Calculated properties

Al6BAs7 [R3m]; HSE; ΔEf -0.44 eV per atom